1. amorphous InGaZnO4 with 6.9 OH per nm², Sn atom (in C3H10NOSn; bonded to O, C and N, and to 2 O of the surface) of the adsorbed product of the step O-SnMe(NMe2)2* + H2O → O-SnMe(NMe2)(OH)* + HNMe2 (earlier: SnMe(NMe2)3 binds at O-H and loses NMe2 as HNMe2), coverage 0.86 per nm²: r2SCAN ΔSCF on r2SCAN+rVV10 geometries (remark: not checked against measurements; one small patch, and a learned potential made the glass; the surface is metastable, as it has a lower form; the product may have lower forms) core-level Sn 3d5/2 binding-energy shift (relative to Sn bonded to 3 N and C in gaseous SnMe(NMe2)3) 0.16 eV, initial-state part of the Sn 3d5/2 shift (relative to Sn bonded to 3 N and C in gaseous SnMe(NMe2)3) 0.99 eV, final-state (screening) part of the Sn 3d5/2 shift (relative to Sn bonded to 3 N and C in gaseous SnMe(NMe2)3) -0.83 eV